DFT results

r2SCAN+U predicts that Na2Fe(AsO4)(CO3) (space group P21/m) has a net moment of 0.00 μB per atom.
r²SCAN predicts that CoMnPtZn (space group F-43m, No. 216) has a net moment of 0.00 μB per atom.
r2SCAN+rVV10 gives K4AgU3S8 (space group R-3m) a net moment of 0.44 μB per atom.
r²SCAN gives CoNi14Pt (space group Amm2, No. 38) a net moment of 0.78 μB per atom.
r2SCAN+U gives Ag2Ba2CaCuF14 (space group C2/c, No. 15) a net moment of 0.00 μB per atom.
r²SCAN gives strontium diazenide (space group I4/mmm, No. 139) a net moment of 0.00 μB per atom.
r2SCAN+rVV10 predicts that Na4LaNp3Se8 (space group R-3m) has a net moment of 0.75 μB per atom.
r²SCAN predicts that cubic Laves phase EuRh2 has a net moment of 2.08 μB per atom.